We ran PBEsol on CdSbS2Cl (C2/m) and found that its frequency of the lowest Γ-point optical mode (negative values denote imaginary frequencies) is 37.95 cm⁻¹, its orientationally averaged electronic relative permittivity εr,∞ is 8.480 and its long-wavelength index of refraction (isotropic average) is 2.912.